First-principles data

GeSi7 [I-42m], +3% biaxial strain in the (001) plane, other dimensions held
functional: HSE03
calculated E_g^dir: 0.919 eV

Sr2Ag2Al [Immm]
functional: TM
density of states N(E) averaged over approximately E_F ± 0.2 eV: 0.545 states/eV per atom